Simulation summary

We ran HSE06 on an O vacancy with added N near the interface of amorphous SiO2 on amorphous InGaZnO4 (model 2) (0.5 Å into the amorphous InGaZnO4 from interface 2) (remark: one site in one model) and found that its integrated spin density in charge state +2 is 1 Bohr magnetons, its length of the shortest bond formed by the N atom, with O, charge state +2 is 1.367 Å, its IAO partial charge on N (charge state +2) is -0.56 e and its largest atomic Hirshfeld spin population, on N, charge state +2 is 0.73 Bohr magnetons.
When the Cl adatom defect in free-standing monolayer GaS is calculated with HSE06 (remark: such sites, shapes and spins missed their lab check), the overall spin moment when the charge is +1 is 0.0 Bohr magnetons, the nearest-neighbor Cl–Ga distance in charge state +1 is 2.14 Å, the Cl Bader charge, charge state +1 is -0.57 e, the overall spin moment when the charge is 0 is 1 Bohr magnetons, the nearest-neighbor Cl–Ga distance in charge state 0 is 2.16 Å and the h_Cl above the outer atomic plane (q = 0) is 2.79 Å.
When a Ge2O≡Si• center near the interface of HfO2/SiO2 with Si0.75Ge0.25(001) coherently strained to Si (interface 4: lower (001) face of Si0.75Ge0.25 abutting SiO2, 0.4 Å into Si0.75Ge0.25) is calculated with HSE06 (remark: one site in one model), the integrated spin density in charge state 0 is 1 Bohr magnetons, the length of the shortest bond formed by the Si atom, with O, charge state 0 is 1.636 Å, the IAO partial charge on Si (charge state 0) is 0.57 e and the largest atomic Hirshfeld spin population, on Si, charge state 0 is 0.58 Bohr magnetons.
We ran HSE06 on interstitial H near the interface of SiO2 on Si0.5Ge0.5(001) strained to Si (0.4 Å into the amorphous SiO2 from interface 1, bonded to 1 Si at charge +1, bonded to 1 Si at charge -1) (remark: one site in one model) and found that its integrated spin density in charge state +1 is 0.00 Bohr magnetons, its length of the shortest bond formed by the H atom, with Si, charge state +1 is 1.465 Å and its IAO partial charge on H (charge state +1) is -0.11 e.